NaCl-type MgO with 2 Be substituted for Mg per 16 formula units, single SQS, (001) film coherently strained to TiN, space group P1 | PBEsol (remark: not checked against measurements) | strain energy relative to the stress-free cell: 0.3 meV per formula unit | mean in-plane stress (positive if tensile): 0.9 GPa | imposed biaxial strain (positive if tensile): 0.34 %
gas-phase reaction GaH3(OH2) → GaH3 + H2O | a collision-limit estimate on PBE0-D3(BJ) (remark: not checked against measurements) | log10 of an upper bound on the high-pressure rate constant in s⁻¹ (200 °C): 10.5 | log10 of an upper bound on the high-pressure rate constant in s⁻¹ (300 °C): 11.4 | log10 of an upper bound on the high-pressure rate constant in s⁻¹ (400 °C): 12.0
a single Ru adatom on Cu(100) with Mg in a quarter of its top layer | transition-state theory on r2SCAN+rVV10 (remark: not checked against measurements; the adatom is metastable, as it's lower once it enters or rearranges the surface; the added element's arrangement is assumed; the prefactor is assumed, and may be tenfold off) | rate per path of exchange with a surface atom (25 °C): 1.6e+07 s⁻¹ | rate per path of exchange with a surface atom (100 °C): 2e+08 s⁻¹ | rate per path of exchange with a surface atom (250 °C): 3.6e+09 s⁻¹ | rate per path of exchange with a surface atom (400 °C): 1.8e+10 s⁻¹
indium gallium oxide (amorphous, 2 In per 1 Ga), O atom (bonded to 1 In and 2 Ga at 1.83 to 2.17 Å), undefected host, quenched structure no. 1 | r2SCAN with semicore states (remark: such values missed their lab check; a learned potential made the glass) | quadrupole coupling C_Q of ¹⁷O: 5.87 MHz
a-SiC:H (42 at.% H, Si<sub>40</sub>C<sub>44</sub>H<sub>60</sub>), one Ne atom, at one supercell's bottleneck, with a closest Ne–H contact of 2.03 Å and its centre 1.37 Å from the nearest atom of the empty host | rev-vdW-DF2 on r2SCAN+rVV10 geometries (remark: not checked against measurements; the glass is a bond-switching model) | barrier to permeation (highest point of the easiest path through the glass, relative to the free gas): 0.50 eV | barrier to diffusion (highest point of the easiest path through the glass, relative to the lowest site): 0.58 eV
polar orthorhombic HfO<sub>2</sub> (space group 29) with a cation-site Si fraction of 3.12%, zero external stress, one Hf<sub>31</sub>SiO<sub>64</sub> SQS supercell, one domain, index 1 for the long axis and 3 for the polar axis, pointing along P relative to fluorite | r2SCAN+rVV10 (remark: not checked against measurements) | piezoelectric constant e33: -1.51 C/m² | piezoelectric constant e31: -1.99 C/m² | piezoelectric constant e32: -1.48 C/m² | piezoelectric constant e15: -0.41 C/m² | piezoelectric constant e24: 0.94 C/m²
the gas-phase insertion InCl3 + SiF2 → In(SiClF2)Cl2 | PW6B95-D3(BJ)//ωB97X-D3(BJ) | reaction enthalpy at 298 K: -155.5 kJ/mol
interstitial H in amorphous In-Ga oxide (In:Ga = 1:2), charge -1, with H bonded to Ga at 1.78 Å, In at 1.95 Å, and 2.36 Å from the nearest O | r2SCAN (remark: a learned potential made the glass; this method's wavenumbers just missed their lab check) | highest harmonic wavenumber of H: 1394 cm-1 | Bader charge of H: -0.49 e
amorphous phase of In-Ga-Zn-O with 2:1:2 cation stoichiometry, Zn atom (bonded to 4 O at 1.90 to 2.33 Å), undefected host, quenched structure no. 4 | r2SCAN (remark: such values missed their lab check; a learned potential made the glass) | quadrupole coupling C_Q of ⁶⁷Zn: 30.3 MHz | field-gradient asymmetry η: 0.30
a free-standing (001) film of 6 cation layers cut from polar orthorhombic (Pca21) HfO2, polar axis c, 1×2 cell, with 2 × (OH⁻ added on the positive face and H⁺ added on the negative face), doped with 1 Ti for Hf per 52 Å² cell, dopants in the outermost cation layer at the polarization's negative face | PBEsol on r2SCAN+rVV10 geometries (remark: not checked against measurements) | solution energy (taking up rutile TiO2 and giving off monoclinic HfO2): -0.401 eV per Ti
indium gallium oxide (amorphous, 1 In per 1 Ga), O atom (bonded to 2 In and 1 Ga; to 1 In and 2 Ga without the defect; 2.72 Å from the defect) at an O vacancy (charge +2; the missing O was bonded to 1 In and 2 Ga; nearest metals In at 2.1 Å, Ga at 2.2 Å, Ga at 2.3 Å, Ga at 2.7 Å and Ga at 3.2 Å) | HSE06 on r2SCAN geometries (remark: such values missed their lab check; a learned potential made the glass; includes a lasting rearrangement of the glass) | quadrupole coupling C_Q of ¹⁷O: 6.17 MHz
clean Si<sub>0.5</sub>Ge<sub>0.5</sub>(001)-(2×1), coherently strained to the Si lattice constant (−2.0%), reaction AsH3(g) → AsH2* + H* (dissociative adsorption) at the two atoms of one dimer (bare Ge and bare Ge), surface cell area 2.36 nm² | r2SCAN+rVV10 (remark: one random arrangement of the alloy) | length of the new As-Ge bond in the product: 2.44 Å | length of the new H-Ge bond in the product: 1.54 Å
a-Al<sub>2</sub>O<sub>3</sub> slab with 7.2 surface OH per nm², reaction O-H* + Ru(tmm)(CO)3 → O-Ru(CO)3(tmm·H)* (Ru(tmm)(CO)3 = tricarbonyl(trimethylenemethane)ruthenium) at a full inhibitor layer of butylphosphonic acid (bound by BuPO3H2 + OH* → PC4H10O3* + H2O; 5.4 per nm²), less one molecule per cell,, surface cell area 1.11 nm², p = 10 Pa | transition-state theory on ωB97M-V//r2SCAN+rVV10 (remark: not checked against measurements; from a constrained structure, not a true saddle; one patch of a glass that a learned potential made; the final products' energy is unknown; the reference layer relaxed to a lower form; the slab has a lower form; with estimated vibrations) | log10 of the net rate per site in s⁻¹, ignoring competing reactions (150 °C): -81.1 | log10 of the net rate per site in s⁻¹, ignoring competing reactions (250 °C): -66.0 | log10 of the net rate per site in s⁻¹, ignoring competing reactions (350 °C): -55.6
gas-phase ion-pair formation e⁻ + Zn(NEt2)2 → Zn(NEt2)⁻ + NEt2⁺ (rearranged) + e⁻ | ωB97M-V//ωB97X-D3(BJ) (remark: not checked against measurements) | thermochemical threshold energy at 0 K: 6.90 eV
a 3-atom Pt cluster on Ir(111), lowest form found, unreacted with the surface | PBEsol (remark: the same calculation in r2SCAN+rVV10 missed its lab check) | binding energy per atom against isolated adatoms (positive if bound): 0.36 eV | energy to detach one atom as an isolated adatom: 0.72 eV | energy per atom relative to the bulk metal: 0.66 eV
a-InGaZnO<sub>4</sub> obtained at a quenching rate of 3 K ps⁻¹, O atom (neighbours Ga at 1.87 Å (which has 4 O), Ga at 1.91 Å (5 O), Zn at 2.15 Å (4 O), Zn at 2.24 Å (3 O); 3.17 Å from the defect) at an O vacancy (charge 0; the missing O was bonded to 1 Ga and 3 Zn; nearest metals Ga at 1.6 Å, Zn at 1.8 Å, Zn at 1.8 Å, Zn at 3.1 Å and Ga at 3.4 Å) | r2SCAN (remark: not checked against measurements; a learned potential made the glass; with the core hole its sign may differ) | initial-state O 1s binding-energy shift (relative to its element's mean in the defect-free film): 1.03 eV | initial-state O 1s binding-energy shift (relative to the same atom without the defect): 0.54 eV